crystal, symmetry, system, theory, remark, result
reaction 5/2 [Al(N(CH3)2)3]2(g) + TaCl5(g) → Ta(s) + 5 Al(N(CH3)2)2Cl(g) + 5 CH3NCH2(g) + 5/2 H2(g), -, -, rev-vdW-DF2, "this method missed its lab check, putting depositions too far uphill", electronic reaction energy 10.29 eV; reaction free energy with each gas at 1 bar (200 °C) 1.82 eV; reaction free energy with each gas at 1 bar (300 °C) 0.27 eV; reaction free energy with each gas at 1 bar (400 °C) -1.27 eV
SiH4 adsorbed on Ru(0001) precovered with 1 ML H in fcc hollows, -, "molecular adsorbate, areal density 0.99 nm⁻²", r²SCAN+rVV10, -, deformation energy of the surface 0.00 eV; deformation energy of the adsorbate 0.00 eV; interaction energy of the deformed adsorbate and surface -0.22 eV; nonlocal dispersion term of the adsorption energy -0.16 eV; zero-point energy change on adsorption 0.02 eV; highest harmonic wavenumber of the adsorbate 2234 cm-1
monoclinic Ga2O3, -, "pair made of substitutional N on the O site and substitutional N on the O site, charge +1, spin 1/2, on the O site with 3 Ga at a mean 1.87 Å and the O site with 3 Ga at a mean 1.87 Å, about C2h symmetry, nucleus: Ga with 3 O at 1.82 to 1.87 Å and 1 N at 1.97 Å, 1.97 Å from the atom with the most spin, mean of 4 alike", r²SCAN on HSE06 geometries, this charge is never the stable one; the isotropic part lacks core polarization; in a test radical the isotropic part was over 25% off the all-electron value, isotropic ⁶⁹Ga hyperfine coupling a -15.7 MHz; axial ⁶⁹Ga hyperfine coupling b (A∥ = a + 2b) 5.70 MHz
the reaction CHCCHCC* → CCCHCC* + H* on Al/Co-terminated CoAl(110), -, -, harmonic transition-state theory on r²SCAN+rVV10//rev-vdW-DF2, the same calculation in rev-vdW-DF2 missed its lab check on barriers; the slab's lower magnetic state isn't used, "log10 of the forward rate constant in s⁻¹ (200 °C) 2.6; log10 of the forward rate constant in s⁻¹ (300 °C) 4.5; log10 of the forward rate constant in s⁻¹ (400 °C) 5.9; log10 of the backward rate constant in s⁻¹ (300 °C, per site at unit coverages) 4.5"
tetragonal NiLaSi, I4_1md, at the r2SCAN equilibrium geometry, LAK + Boltzmann transport with a constant relaxation time, the same calculation in r2SCAN missed its lab check on Hall coefficients for a constant mean free path; a component's sign depends on the scattering that is assumed, ordinary weak-field Hall coefficient at 295 K (negative if electron-like) (field along a) 4.97 ×10⁻¹⁰ m³/C; ordinary weak-field Hall coefficient at 295 K (negative if electron-like) (field along c) 0.324 ×10⁻¹⁰ m³/C; ordinary weak-field Hall coefficient at 295 K (negative if electron-like) (averaged over directions) 3.42 ×10⁻¹⁰ m³/C
isolated neutral Ni–Cs atom pair, -, "lowest-energy state found, with respect to the isolated atoms", scalar-relativistic LDA, not checked against measurements, interaction energy (0.3 Å apart) 9281.4 eV; interaction energy (0.35 Å apart) 6229.3 eV; interaction energy (0.4 Å apart) 4372.4 eV; interaction energy (0.45 Å apart) 3092.8 eV; interaction energy (0.5 Å apart) 2204.4 eV; interaction energy (0.6 Å apart) 1199.7 eV
w-AlN with 12.5% of the cation sites occupied by Mg and 12.5% by Zr (dopants in fully substituted c-axis columns), -, "Al36Mg6Zr6N48 periodic cell, no epitaxial constraint, relaxed lattice", PBEsol, -, static permittivity perpendicular to c (at fixed strain) 9.40; static permittivity along c (at fixed strain) 13.10
amorphous oxide with a metal composition of In:Ga:Zn = 4:2:3, -, "O atom (bonded to 2 In and 1 Ga; to 2 In and 2 Ga without the defect; 3.03 Å from the defect) at an O vacancy holding one H (charge +1; as H on metal; the missing O was bonded to 1 In, 1 Ga and 1 Zn; nearest metals Ga at 2.0 Å, Zn at 2.0 Å, In at 2.2 Å, In at 3.2 Å and In at 3.3 Å)", r2SCAN, such values missed their lab check; a learned potential made the glass; includes a lasting rearrangement of the glass, quadrupole coupling C_Q of ¹⁷O 4.65 MHz; field-gradient asymmetry η 0.48
chlorine-passivated Ge(100)-2×1 surface with one chlorine atom on each dimer atom, -, "etch step (*Ge)2(*GeCl)GeCl + HF(g) → (*Ge)2(*GeCl)GeF + HCl(g) (HF replacing Cl), periodic slab with a lateral area of 1.28 nm²", HSE06-D3(BJ)//r²SCAN+rVV10 with a CCSD(T) cluster correction, r2SCAN+rVV10 missed its lab check on barriers, "activation barrier (from the adsorbed state) 1.23 eV; transition-state energy (relative to the separated reactants) 1.03 eV; reverse barrier (from the adsorbed products) 0.72 eV; overall barrier (largest rise from any state to a later one, desorption included) 1.23 eV"
"InGaZnO4 (amorphous, low density, 5.24 g/cm³)", -, "Zn atom (bonded to 4 O; 3.98 Å from the defect) at an O vacancy holding one H (charge -1; as H on metal; the missing O was bonded to 2 Ga and 1 Zn; nearest metals Ga at 1.8 Å, Ga at 1.9 Å, Zn at 2.4 Å, Zn at 3.1 Å and Zn at 3.3 Å)", HSE06 on r²SCAN geometries, "such values missed their lab check; a learned potential made the glass; metals trap two of the electrons, and in HSE06 such forms are almost never as stable as charge +1", quadrupole coupling C_Q of ⁶⁷Zn -16.3 MHz
D022 TiAl3, I4/mmm, -, RPBE//rev-vdW-DF2, -, harmonic enthalpy of formation at 298 K -0.387 eV/atom
Σ3 (112)[1-10] symmetric tilt grain boundary of CsCl-structured RuAl with substitutional Sn on Al sites, -, solute coverage of 2.29 nm⁻², LAK + Landauer transport, the same calculation in r2SCAN missed its lab check on pure metals' clean boundaries; may not be converged, specific resistance added to the clean boundary's -0.043 fΩ m²; specific resistance 0.654 fΩ m²; mean electron reflection probability 47.2 %; Landauer conductance per area 0.7213 ×10¹⁵ S/m²
cubic Ir, Fm-3m, "relaxed [111] tensile loading at a fixed hydrostatic pressure of −2 GPa, stress and strain measured from equilibrium at that pressure", r2SCAN, past the first instability in r2SCAN, "transverse strain (perpendicular to the load and to [1-10], at 7.5% tensile strain) -1.2 %; transverse strain (perpendicular to the load and to [1-10], at 10% tensile strain) -1.5 %; transverse strain (perpendicular to the load and to [1-10], at 12.5% tensile strain) -1.8 %; transverse strain (perpendicular to the load and to [1-10], at 15% tensile strain) -2.2 %; transverse strain (perpendicular to the load and to [1-10], at 17.5% tensile strain) -2.5 %; transverse strain (perpendicular to the load and to [1-10], at 20% tensile strain) -2.8 %"
gaseous MnI(CO)3, -, name: tricarbonyliodomanganese, PBE0-D3(BJ)//ωB97X-D3(BJ), "not checked against measurements; probably a little low, as the bonds to iodine come out too short", anion vertical detachment energy 2.55 eV
alpha-GeTe, -, substitutional B on the Te site, DD-RSH-CAM + a hydrogenic model with r²SCAN's band mass, "spin-orbit coupling matters here, and is left out; this method missed its lab check", transition level above valence band (0/-1) 0.00 eV; transition level below conduction band (0/-1) 0.55 eV; transition level above valence band (-1/-2) 0.00 eV; transition level below conduction band (-1/-2) 0.55 eV; transition level above valence band (-2/-3) 0.00 eV; transition level below conduction band (-2/-3) 0.55 eV
amorphous In-Ga-Zn oxide (In:Ga:Zn = 1:2:1), -, "Ga atom (neighbours O at 1.81, 1.86 and 1.88 Å; H at 1.58 Å; nearest metal In at 3.04 Å; 1.58 Å from the defect) at an O vacancy holding one H (charge -1; as H on metal; the missing O was bonded to 1 In and 2 Ga; nearest metals Ga at 1.9 Å, In at 2.5 Å, Ga at 2.7 Å, In at 3.0 Å and In at 3.6 Å)", LAK on r²SCAN geometries, "such values missed their lab check; a learned potential made the glass; metals trap two of the electrons, and in HSE06 such forms are almost never as stable as charge +1; includes a lasting rearrangement of the glass", quadrupole coupling C_Q of ⁷¹Ga 22.8 MHz; field-gradient asymmetry η 0.57
"the aqueous cleavage of the Si-O bond of Si-OH at a corner of the cage Si4O6, whose other corners bear H (a cluster model of SiO2) by F⁻", -, "3 further explicit waters, etchant at 1 mol/L, associative path", r²SCAN-D4/SMD//B3LYP-D4, this method missed its lab check, "Gibbs energy of the third intermediate relative to the separated reactants (adduct, 25 °C) 7.1 kJ/mol; Gibbs energy of the fourth transition state relative to the separated reactants (Si-O breaks, 25 °C) 15.6 kJ/mol"
aqueous [Ru(CH4N2S)(H2O)5]³⁺, -, "octahedral, doublet, ligand bound by 1 S; ligand, in any protonation state: thiourea", B3LYP-D4/C-PCM with 12 explicit outer waters, -, mean bond length from Ru to the ligand's S 2.306 Å; mean bond length from Ru to water 2.084 Å; number of hydrogen bonds donated to the outer waters 10; number of hydrogen bonds accepted from the outer waters 0.00
gaseous SiBrI3, -, name: bromotriiodosilane, ωB97M-V//ωB97X-D3(BJ), -, vertical ionization energy 9.54 eV
"W(CO)6 adsorbed on hydroxylated monoclinic HfO2(-111), with 2.3 terminal OH and 2.3 bridging OH per nm²", -, "coverage 0.76 per nm², intact", RPBE-D3//r²SCAN+rVV10, not checked against measurements; a bond of the surface opens, adsorption energy (negative if bound) -0.42 eV
α-cristobalite SiO2(101) with 4.9 single silanols per nm², -, "reaction O-Hf(NEt2)3* → O-HfH(NEt2)2* + EtN=CHMe (β-hydride elimination; following O-H* + Hf(NEt2)4 → O-Hf(NEt2)3* + HNEt2; the grafted Hf is bonded to one O and one OH of the surface), 1.63 nm² cell", ωB97M-V//r²SCAN+rVV10, not checked against measurements, activation barrier 2.02 eV
amorphous oxide with a metal composition of In:Ga:Zn = 2:2:1, -, "O atom (bonded to 2 In and 1 Ga; 2.75 Å from the defect) at interstitial H (charge -1; as H on metal; nearest metals In at 1.9 Å, In at 1.9 Å, Zn at 3.0 Å, Ga at 3.3 Å and In at 3.4 Å)", LAK on r²SCAN geometries, such values missed their lab check; a learned potential made the glass; usually not the lowest form at this charge, quadrupole coupling C_Q of ¹⁷O 4.46 MHz
wurtzite GaN, P6_3mc, "substitutional Cu on the Ga site, charge 0, spin 1, about Cs symmetry, nucleus: N with 3 Ga at 1.95 to 1.96 Å and 1 Cu at 1.99 Å, 1.99 Å from the atom with the most spin, mean of 2 alike", HSE06, -, isotropic ¹⁴N hyperfine coupling a 16.9 MHz; axial ¹⁴N hyperfine coupling b (A∥ = a + 2b) 7.72 MHz; quadrupole coupling eQVzz/h of ¹⁴N 1.71 MHz; field-gradient asymmetry η 0.19; net spin on the atom (in its Voronoi cell) 0.332 electrons; net s spin on the atom (in its PAW sphere) 0.015 electrons
amorphous oxide with a metal composition of In:Ga:Zn = 10:1:1, -, "In atom (bonded to 6 O; 3.60 Å from the defect) at an O vacancy holding one H (charge +1; as H on metal; the missing O was bonded to 3 In; nearest metals In at 1.9 Å, In at 2.2 Å, In at 2.8 Å, In at 3.3 Å and In at 3.6 Å)", HSE06 on r²SCAN geometries, "such values missed their lab check, which had only other elements; a learned potential made the glass", quadrupole coupling C_Q of ¹¹⁵In 219 MHz